Simulation summary

Task: estimate the HSE06 on r2SCAN geometries result for an In atom (neighbours O at 2.07, 2.10, 2.15, 2.19, 2.32 and 2.39 Å; nearest metal In at 3.20 Å; 3.29 Å from the defect) at interstitial H (charge 0; as H on metal; nearest metals Zn at 1.7 Å, Zn at 1.7 Å, Ga at 2.8 Å, In at 3.1 Å and In at 3.2 Å) in amorphous InGaZnO4 (cooled at 3 K/ps) (remark: a learned potential made the glass; the structure isn't a minimum in HSE06; this method's Ga and In couplings were 30 to 70% too small in two measured radicals; the isotropic part lacks core polarization; this form is never the stable one in HSE06).
Answer: isotropic ¹¹⁵In hyperfine coupling -37.5 MHz, principal ¹¹⁵In hyperfine value (smallest in size) -36.1 MHz, principal ¹¹⁵In hyperfine value (middle in size) -37.3 MHz and principal ¹¹⁵In hyperfine value (largest in size) -39.0 MHz